First-principles data

MoWTe₃S, sheet / DFT-PBE / E_mix (reference: WMoTe₄ and WMoS₄ sheets of the same type) -18.40 meV per atom